First-principles data

InAlP2:C (P-4m2, [C] = 6.8×10²⁰ cm⁻³, 6.25% of Al sites), ordered (non-random) alloy, ordered array of neutral dopants, undoped-host r2SCAN cell, site point group Cs, SOC off by TASK on r2SCAN geometries (remark: not checked against measurements; another form is close in energy, and other methods may prefer it) => calculated centre of gravity of the lowest majority-spin impurity band in the gap above the valence-band edge 0.46 eV, calculated low-energy edge of the first majority-channel impurity band in the forbidden gap, referenced to the valence band edge 0.34 eV, calculated top of the lowest majority-spin impurity band in the gap above the valence band edge 0.55 eV, occupancy f of the lowest majority-spin impurity band (IB) in the gap 100 %, PDOS weight on C of the lowest majority-spin in-gap impurity state 32 %, fraction on the neighbours of C of the lowest majority-spin impurity band in the gap 26 %
α-cristobalite SiO2(101) with 4.9 single silanols per nm², reaction O-Mn(C5H5)* + H2 → O-MnH* + CpH (co-reactant's ligand exchange; following O-H* + MnCp2 → O-Mn(C5H5)* + CpH; the grafted Mn is bonded to one O and one OH of the surface), 1.63 nm² cell by transition-state theory on r2SCAN+rVV10 (remark: this method missed its lab check on barriers; a lower path may exist; a second program differs on some of this step's energies; the products lie above the transition state; the reference surface isn't in its lowest form; the reference surface relaxed to a lower form) => lg(r/s⁻¹) per free surface site, gas → TS, 1 Torr, 100 °C -10.1, lg(r/s⁻¹) per free surface site, gas → TS, 1 Torr, 200 °C -7.2, lg(r/s⁻¹) per free surface site, gas → TS, 1 Torr, 300 °C -5.3, lg(r/s⁻¹) per free surface site, gas → TS, 1 Torr, 400 °C -4.0
clean (111) surface of platinum, surface Pt atom (bonded to 9 Pt, and to O of the adsorbate; level with the adsorbate-free surface's top heavy atom; one of 6 alike) beside reacted O3 (split into O2 (on Pt) and O (on Pt)), surface coverage 0.94 nm⁻² by r2SCAN on r2SCAN+rVV10 geometries (remark: other products may be lower) => ground-state QTAIM charge of Pt 0.16 e, Pt Bader charge (core-hole state, incl. hole charge) 0.18 e, max–min spread in initial-state Pt 4f7/2 chemical shifts among like atoms 0.20 eV
reaction Al(N(CH3)2)2(iPr-amd)* → Al(N(CH3)2)2* + iPr-amd* on Al/Cu-terminated θ-CuAl2(101), iPr-amd: N,N'-diisopropylacetamidinate by RPBE//rev-vdW-DF2 (remark: this method puts whole depositions too far uphill) => surface reaction energy ΔE, each adsorbate in its own cell 0.27 eV
indium zinc oxide (amorphous, 5 In per 1 Zn), melt-quench model no. 3, without defects by LAK ΔSCF on r2SCAN geometries (remark: such values missed their lab check; a learned potential made the glass) => shift of the mean ΔBE (O 1s − In 3d) from its value in crystalline In2O3 -0.15 eV, shift of the mean ΔBE (O 1s − Zn 2p) from its value in crystalline ZnO -0.56 eV
hydroxylated α-Al2O3(0001) (15.3 bridging OH/nm²), surface O atom (bonded to H and 2 Al, and to Ru of the adsorbate; donating 2 H bonds to O; level with the adsorbate-free surface's top heavy atom; one of 2 alike) beside the adsorbed product of the step O-H* + RuCp2 → O-Ru(C5H5)* + CpH, surface coverage 0.73 nm⁻² by PBEsol ΔSCF on r2SCAN+rVV10 geometries (remark: its lab check passed, but had no case like this; the product may have lower forms) => O 1s relative binding energy (substrate line set to zero) 1.56 eV
Zn at the Cu(111)/Al-terminated wurtzite AlN(0001) coincidence interface, area per solute 0.72 nm², supercell with 13:9 surface cells, rotation angle 13.9°, in-plane strains in AlN of -2.2% and -2.2% by RPBE (remark: the same calculation in r2SCAN missed its lab check; an idealized interface, with no sites tried inside the AlN; the conductor would break within itself first; includes a transfer of charge that parted faces wouldn't have) => change in Griffith work of interfacial separation per solute atom (Rice-Wang, negative if embrittling), solute on the AlN fracture surface -0.02 eV
ring fragment cyclo[CCHCHCHCHCH] adsorbed on the Si-terminated Mo5Si3(110) facet by rev-vdW-DF2 (remark: this method missed its lab check) => reaction energy of formation from gaseous CH4 and gaseous H2 6.07 eV
the reaction Ir(hfac)(CO)2* + H* → Ir(CO)2* + Hhfac* on Ir(100), Hhfac: hexafluoroacetylacetone (enol), hfac: hexafluoroacetylacetonate by harmonic transition-state theory on optB88-vdW//rev-vdW-DF2 (remark: the same calculation in rev-vdW-DF2 missed its lab check on barriers; the saddle is only one stage's, and another may be higher; the barrier may be too low, as DFT didn't follow the whole path; DFT didn't follow the whole path) => log10 k_fwd (s⁻¹ per site, unit coverages) at 200 °C 2.5, log10 k_fwd (s⁻¹ per site, unit coverages) at 300 °C 4.4, log10 k_fwd (s⁻¹ per site, unit coverages) at 400 °C 5.8, 300 °C reverse rate constant per site at unit coverages, log10(k/s⁻¹) 0.8
wurtzite GaN, complex formed by a Fe substitutional on Ga and a Si substitutional on Ga (Fe_Ga–Si_Ga), charge +1, spin 5/2, about C1 symmetry, nucleus: Si with 4 N at 1.77 to 1.79 Å, part of the defect, 3.18 Å from the atom with the most spin by hybrid DFT (HSE06) => net spin within the atom's Voronoi cell 0.010 electrons, s-projected spin magnetization within the atom's PAW sphere 0.001 electrons, p-projected spin magnetization within the atom's PAW sphere 0.003 electrons, atomic d spin population ρd (PAW sphere) 0.003 electrons
CF2 on a bare zinc-blende-phase ZnS(110) slab, adsorbed without dissociation, 0.82/nm² by HSE06-D3//r2SCAN+rVV10 (remark: the same calculation in r2SCAN+rVV10 missed its lab check; a bond of the surface opens) => adsorption energy (negative if bound) -0.81 eV
acid dissociation [Ce(C2H4NO2)2(H2O)5]⁺(aq) ⇌ [Ce(C2H4NO2)2(OH)(H2O)3](aq) + H2O + H⁺(aq), ligand, in any protonation state: glycinate by ωB97M-V/C-PCM//B3LYP-D4 with no outer waters and a literature proton hydration energy (remark: the same calculation in ωB97M-V/SMD missed its lab check) => acid ionization constant (pK_a) at 25 °C 9.0
Si3N4/Al0.25Ga0.75N (polar faces), N atom (bonded to 1 H at 1.03 Å, 2 Si at 1.90 to 1.91 Å and 1 Ga at 2.12 Å; 4.0 Å from the defect's centre; 1.4 Å into the amorphous Si3N4 from the interface at the metal face (0001) of Al0.25Ga0.75N) at a Ga dangling bond (backed by three N) (charge +1; 1.1 Å into the Al0.25Ga0.75N from the interface at the metal face (0001) of Al0.25Ga0.75N) in a stack by r2SCAN ΔSCF on HSE06 geometries (remark: atoms' shifts narrowly missed their lab check; one small model of the interface; includes this model's interface dipole) => ΔBE(N 1s) vs. the interior average of defect-free Al0.25Ga0.75N 2.15 eV
gas-phase dissociative electron attachment e⁻ + MoO2(OiPr) → MoO2 + OiPr⁻ by CCSD(T)//ωB97X-D3(BJ) (remark: not checked against measurements; some of this molecule's thresholds have a large triples correction) => thermodynamic energy threshold E_thr at 0 K 2.88 eV
reaction Ru(CH3)Cp(CO)2* → Ru(CH2)Cp(CO)2* + H* on Ru(0001) precovered with 1.9 (Cp) per nm², surface cell area 1.59 nm² by optB88-vdW//rev-vdW-DF2 (remark: the same calculation in rev-vdW-DF2 missed its lab check on clean surfaces' barriers) => forward activation barrier from the adsorbed reactant 0.67 eV, TS energy vs. gas-phase reactant -2.07 eV
pristine m-WO3(001), ordered monolayer of the phosphonic acid C6H6F9O3P (R-PO(OH)2 → RPO3H* + H*, R = 1H,1H,2H,2H-perfluorohexyl, H* on a surface anion), coverage 3.69 molecules nm⁻², 2 per surface cell by optB88-vdW on rev-vdW-DF2 geometries (remark: not checked against measurements; protons moved, so the layer isn't quite the equation's product) => SAM formation energy per molecule vs the unfunctionalized surface and gas-phase precursor (negative if exothermic) -2.80 eV
gas-phase protolysis Co(tmeda)Cl2 + H2O2 → Co(tmeda)(OOH)Cl + HCl, tmeda: tetramethylethylenediamine by collision-limit rate theory on PBE0-D3(BJ)//ωB97X-D3(BJ) (remark: the same calculation in ωB97M-V missed its lab check on rates; no saddle was found, and the real rate may be far lower) => log10 of the upper-bound bimolecular rate constant in cm³/(molecule·s) at 100 °C (high-pressure limit) -20.3, log10 of the upper-bound bimolecular rate constant in cm³/(molecule·s) at 200 °C (high-pressure limit) -18.1, log10 of the upper-bound bimolecular rate constant in cm³/(molecule·s) at 300 °C (high-pressure limit) -16.6, log10 of the upper-bound bimolecular rate constant in cm³/(molecule·s) at 400 °C (high-pressure limit) -15.6
amorphous In-Ga-Zn oxide (In:Ga:Zn = 2:1:3), Ga atom (bonded to 5 O; 3.78 Å from the defect) at interstitial H (charge +1; as a hydroxyl; nearest metals Ga at 2.4 Å, Zn at 2.6 Å, Zn at 2.7 Å, In at 2.7 Å and Ga at 3.0 Å) by HSE06 on r2SCAN geometries (remark: such values missed their lab check; a learned potential made the glass) => ⁷¹Ga quadrupolar coupling constant C_Q 9.7 MHz
Co [P63/mmc], (10-12) slab, unreconstructed stepped surface, (10-11) terraces with closely spaced top two planes, PBEsol minimum-energy edge termination with 7-fold coordinated Co as its least coordinated atom by LDA on rescaled PBEsol geometries (remark: not checked against measurements) => specific surface energy 3.3 J m-2; vs observed: Co (Fm-3m): mean surface energy 2.282 J/m² (high temperature, near melting point)
*Hf(NH)Br3 → *HfNBr3 + *H on the Hf/N-terminated HfN(100) facet by optB88-vdW//rev-vdW-DF2 (remark: the same calculation in rev-vdW-DF2 missed its lab check) => forward activation barrier from the adsorbed reactant 1.78 eV
amorphous Hf2Si2O5N2, reaction Hf-O + H2 → Hf-H + H-O of one molecule with one Hf-O bond, at one 2.11 Å bond picked for a low product, with the attacked Hf bonded to 4 O and 2 N, and the leaving O to 3 Hf at angles of 91° and 122° to the bond by r2SCAN on r2SCAN+rVV10 geometries (remark: the same calculation in r2SCAN+rVV10 missed its lab check on reaction energies; a learned potential made the glass; other bonds change too; the search is unsure in glasses with a metal) => ΔrE relative to the infinitely separated molecule and glass, negative if exoergic -0.14 eV
trigonal LiNbO3, Er substitutional on Li (Er_Li) by r2SCAN with HSE06 band edges + a polaron self-interaction correction (remark: such peaks were too low in GaN) => emission peak energy for radiative hole capture in charge state +1 3.74 eV
cubic diamond (C), substitutional Ir atom (Ir_C), charge 0, spin 1/2, about C3v symmetry, nucleus: C with 4 C at 1.49 to 1.56 Å, 2.69 Å from the atom with the most spin, mean of 3 alike by PBEsol on HSE06 geometries => isotropic ¹³C hyperfine coupling constant 13.1 MHz, ¹³C anisotropic hyperfine parameter b (A∥ = a + 2b) 1.60 MHz, net spin within the atom's Voronoi cell 0.022 electrons
(CH3)3CNH2* → CH3C(CH2)(CH3)NH2* + H* on EtCp-precovered Rh(111) (1.9 EtCp/nm²), surface cell area 1.57 nm² by optB88-vdW//rev-vdW-DF2 (remark: the same calculation in rev-vdW-DF2 missed its lab check on clean surfaces' barriers; any barrier to entering the layer is left out) => TS energy vs. gas-phase reactant -0.34 eV